Computed values

We ran rev-vdW-DF2 on the reaction Ru(PhEt)(chd)* + O* → Ru(cyclo[CH2CHCHCHCHCH])(PhEt)* + OH* on Ru(0001) precovered with 5.0 O per nm² (1.59 nm² cell, PhEt: ethylbenzene, chd: 1,3-cyclohexadiene) and found that its dTS(C-H), breaking bond is 1.59 Å, its d(H–O) at the transition state for the incipient bond is 1.12 Å, its magnitude of the imaginary frequency at the transition state in the rigid-slab approximation is 980 cm-1, its net Bader charge of the adsorbate at the transition state is -0.40 e and its ZPE correction to the forward barrier is -0.19 eV.